Ba2MgMoO6 (space group Fm-3m); r²SCAN+rVV10; shear modulus: 86 GPa; Young's modulus: 213 GPa